Y2Ir2Ga [Immm] by vdW-DF3-opt1 => density of states within about 0.2 eV of the Fermi energy 0.556 states/eV per atom
NiCoIn$_{2}$Sb$_{2}$ [R3m], -1% isotropic strain within the (10$\bar{1}$0) plane by N12 => density of states within about 0.2 eV of the Fermi energy 0.358 states/eV per atom, strain-induced change in total energy 1.994 meV per atom, mean in-plane normal stress in the tension-positive convention -1.624 GPa